Crystal & Symmetry & System & Functional & Remark & Ionization energy [eV] \\
\hline
CdSiP2 & I-42d & (110) surface, 14.0 Å film & r²SCAN+D4 & - & 5.67 \\
Fe1 La2 O6 Sn1(11-20) & R-3 & film 5.8 angstroms in thickness & HSE & not the ground state & 4.82 \\
Cs2TiF4Cl2 & C2/m & (010) surface, 10.3 Å film & HSE & - & 8.13 \\
Cl4 Cu2 Zn1(1 0 1) & I-42m & film 14.2 angstroms in thickness & r²SCAN & - & 5.73 \\
BaV2O6 & C2/m & (010) surface, 7.5 Å film & r²SCAN & - & 6.96 \\
Ag1 S2 Sb1(0 0 1) & P2/c & film 5.4 angstroms in thickness & mTASK & - & 5.10 \\
Pb4 S1 Se4 Sn1(11-20) & R3m & film 4.3 angstroms in thickness & revTPSS & - & 4.65 \\
ordered In0.4Ga0.6P0.2Sb0.8(11-20) & R3m & film 8.7 angstroms in thickness & rev-vdW-DF2 & - & 4.72 \\
ordered In0.25Al0.75As0.75Sb0.25(0 1 0) & Cm & film 8.3 angstroms in thickness & r²SCAN+D3(BJ) & - & 5.43 \\
Cd1 Sn2 Te3(1 0 0) & I4/mmm & film 4.4 angstroms in thickness & GGA-PBEsol & - & 4.87 \\
As2 Ba1 Ca1 Cd1(1 0 0) & Cmc21 & film 4.4 angstroms in thickness & r²SCAN & - & 2.69 \\
Hf1 O2(1 0 0) & Pmn21 & film 3.4 angstroms in thickness & r²SCAN & - & 7.60 \\
Ag1 Bi1 Cl6 Rb2(1 0 0) & I4/m & film 7.3 angstroms in thickness & SG4 & - & 6.21 \\
ordered InSe0.5S0.5 & Pmn21 & two-dimensional crystal, 3 monolayers & HSE06+D3 & - & 6.19 \\
Hf3 S4 Se1 Te1 & Cm & two-dimensional crystal, number of layers: 1 & DFT-LDA & - & 5.34 \\
B1 La1 S3(1 0 0) & P21/m & film 5.0 angstroms in thickness & HSE & - & 6.32 \\